a free-standing (100) film of 8 cation layers cut from tetragonal (P42/nmc) HfO2, indexed on a 3.6 × 3.6 × 5.2 Å cell, with 1 × (3 O replaced by 2 N) on each face per 37 Å² cell by r2SCAN+rVV10 (remark: not checked against measurements; it may have no barrier to the lower form; only metastable; the k-mesh can miss a band edge) => IP (average of both sides) 5.68 eV, depth of the conduction band minimum below the vacuum level, averaged over both faces 1.93 eV, theoretical energy band gap (counting any surface states) 3.75 eV